CH₂CCHCCH/RuAl(100) (Al-terminated); detailed balance with unit sticking on RPBE//rev-vdW-DF2 (remark: the same calculation in rev-vdW-DF2 missed its lab check on binding energies); log10 of the thermal desorption rate constant k_des in s⁻¹ at 200 °C: 1.5; log10 of the thermal desorption rate constant k_des in s⁻¹ at 300 °C: 4.7; log10 of the thermal desorption rate constant k_des in s⁻¹ at 400 °C: 7.0
c-silicon, Cu_Si defect, charge -2, spin 1/2, about Cs symmetry, nucleus: Si with 1 Cu at 2.31 Å and 3 Si at 2.34 to 2.37 Å, with the most spin; HSE06 (remark: the isotropic part lacks core polarization); ²⁹Si A-tensor principal component of least magnitude: -216 MHz; median-magnitude eigenvalue of A(²⁹Si): -218 MHz; ²⁹Si HF tensor principal value Aii (largest in magnitude): -301 MHz
single K atom on unsupported 1H-phase MoTe₂ monolayer with one substitutional O at an upper-face Te site; r2SCAN+rVV10 (remark: this method missed its lab check); adsorption energy at the most stable site, relative to the isolated atom (positive = bound): 2.38 eV; transition-state energy relative to the isolated atom, for passage through the sheet: 2.95 eV; relative energy of the deepest site (zero: K atom in its bulk): -1.46 eV; saddle-point energy for K permeation through the sheet, relative to bulk K: 3.87 eV; energy at the most stable site relative to an adatom on the pristine sheet: -0.86 eV; ETS for penetration vs. adatom on the pristine sheet: 4.46 eV
short-circuited TiC(111)/wz-AlN(0001)/TiC(111) heterostructure with each electrode terminated by its C plane, single-domain film of 8 cation layers, sharp interfaces, rocksalt TiC electrodes strained to the film lattice; PBEsol on r2SCAN+rVV10 geometries (remark: not checked against measurements); Ez in the film (+z along the out-of-plane polarization): 13.8 MV/cm
the transition state of the gas-phase oxidative addition Pt(CH3)2 + H2O → PtH(CH3)2(OH), singlet path; ωB97X-D3(BJ); modulus of the imaginary frequency ω‡: 896 1/cm; net charge of the first reactant fragment from Hirshfeld population analysis: 0.21 e
SiClCH₃ adsorbate on the Si termination of TiSi(210) (axis convention b < c < a); optB88-vdW//rev-vdW-DF2 (remark: the same calculation in rev-vdW-DF2 missed its lab check); formation energy w.r.t. CH₄(g) + SiH₄(g) + HCl(g) + H₂(g): -1.46 eV
tungstenite (tungsten disulfide) (space group P6₃/mmc), Nᵢ defect; DD-RSH-CAM; nearest-neighbor N-S distance (charge state 0): 1.65 Å; nearest-neighbor N-S distance (charge state -1): 1.67 Å
W at the Rh Σ3 (112)[11̄0] symmetric tilt GB (fcc), replacing rhodium 1.4 Å from the grain-boundary plane, one solute atom for every 0.71 nm²; r2SCAN (remark: this method missed its lab check); segregation energy ΔE_seg from a bulk Rh substitutional site (negative if bound): 0.07 eV
w-aluminum nitride, O_N defect, charge state -1, off-center O, phonon-carrier scattering neglected, directionally averaged; r2SCAN + T-matrix and Boltzmann transport (remark: this method missed its lab check on dopants that give free carriers; the defect's scattering is probably a little low); n_defect for a 10% reduction in κL at room temperature: 2.9e+18 per cm³; n_defect for a 50% reduction in κL at room temperature: 4.5e+19 per cm³
amorphous InGaZnO₄ quenched at 3 K/ps, metal atom (of those within 4 Å) whose 1s level changes most at interstitial H (charge +1); r2SCAN ΔSCF (remark: not checked against measurements; a learned potential made the glass; without the cell's charged background, about 0.2 eV higher per unit of positive charge; some sites include a lasting rearrangement of the glass); Ga 2p ⟨ΔEb⟩ over 5 Ga sites (zero at the mean Ga binding energy of the film without defects): -0.15 eV; lowest Ga 2p binding energy shift among 5 Ga sites with respect to the Ga average in the defect-free film: -0.57 eV; maximum ΔEB(Ga 2p) over 5 Ga-occupied sites, referenced to the mean for Ga in the defect-free film: 0.09 eV; In 3d ⟨ΔEb⟩ over 15 In sites (zero at the mean In binding energy of the film without defects): 0.23 eV; lowest In 3d binding energy shift among 15 In sites with respect to the In average in the defect-free film: -0.16 eV; maximum ΔEB(In 3d) over 15 In-occupied sites, referenced to the mean for In in the defect-free film: 0.62 eV
the gas-phase dissociative ionization e⁻ + InCl2(NC4H8) → InCl2 + NC4H8⁺ (rearranged) + 2 e⁻, ligand: pyrrolidino; ωB97M-V//ωB97X-D3(BJ) (remark: not checked against measurements); 0 K thermochemical limit for the reaction: 7.51 eV
amorphous In-Ga-Zn oxide (In:Ga:Zn = 1:1:2), O atom (bonded to 1 In, 1 Ga and 1 Zn; 2.81 Å from the defect) at interstitial H (charge +1; as a hydroxyl; nearest metals Zn at 2.5 Å, Zn at 2.6 Å, In at 2.8 Å, Zn at 2.8 Å and Zn at 2.9 Å); LAK on r2SCAN geometries (remark: such values missed their lab check; a learned potential made the glass); ¹⁷O quadrupole coupling C_Q (eQV_zz/h): 5.72 MHz